With rev-vdW-DF2, we obtain for CH3NC(CH3)NCH2_ads on copper (111) a d_min(C–Cu), adsorbate C to surface Cu of 2.01 Å, a d_min(N–Cu), adsorbate N to surface Cu of 1.99 Å, a longest intra-adsorbate C-N bond length of 1.46 Å and a carbon–carbon bond length in the adsorbate of 1.50 Å.